First-principles data

## tetragonal SrPbZrTiO6 (I-4), (100) surface, 8.6 Å thick film
revPBE results
computed band gap: 2.5 eV

## ThCo2As2, (100)-oriented slab, ~8 Å thick, indexed on the ordered crystal's axes, outermost Co replaced by Ni
r²SCAN results
computed band gap: 0.0 eV

## orthorhombic PdNiSi2 (Pmn2_1), (010) surface, 21.5 Å thick film
r²SCAN results
computed band gap: 0.0 eV

## Pb3S2Se (P-3m1), (11-20) surface, 8.4 Å film
GGA-PBEsol results
computed band gap: 1.2 eV

## monoclinic SrHfNb2O8 (Cm)
HSE06@PBE results
computed band gap: 4.8 eV

## rhombohedral AsSbSeTe2 (R3m), 2D slab, 3-layer slab
PBE+D3(BJ) results
computed band gap: 0.4 eV

## ferroelectric LiNbO3, (11-20) surface, 10.3 Å thick film
GGA-PBEsol results
computed band gap: 3.1 eV
experiment: bulk LiNbO3 (R3c): optical gap = 3.85 eV (single crystal, congruent composition, absorption edge at 322 nm)

## Al2PAs (P3m1), (11-20) surface, 7.9 Å film
GGA-PBEsol results
computed band gap: 1.7 eV

## orthorhombic ordered Ge0.5Si0.5O2 (C222_1)
DFT-LDA results
computed band gap: 4.3 eV

## In4Te2SeS (Pm), sheet, 1 layer
PBE0+D4 results
computed band gap: 2.9 eV

## trigonal PtPBr (P3m1), 2D slab, 2-layer slab
optB88-vdW results
computed band gap: 0.8 eV

## tetragonal ordered Sn0.5Ge0.5O2 (I4_1md), (110) surface, 9.2 Å thick film
HSE06@PBE results
computed band gap: 3.4 eV

## tetragonal SiO2 (I4_1/amd), (100) surface, 5.3 Å thick film
GGA-PBEsol results
computed band gap: 3.9 eV
experiment: bulk SiO2 (quartz, P3121): band gap = 9.0 eV (approximate)

## tetragonal Zn2SO (P4/mmm)
HSE results
computed band gap: 1.0 eV
experiment: ZnO0.5S0.5 (alloy): band gap = 2.6 eV (films by pulsed laser deposition and ALD)

## Ni2TlS2, (101)-oriented slab, ~7 Å thick, outermost S replaced by Te
DFT-LDA results
computed band gap: 0.0 eV

## rhombohedral ScGaS3 (R3c)
HSE results
computed band gap: 2.2 eV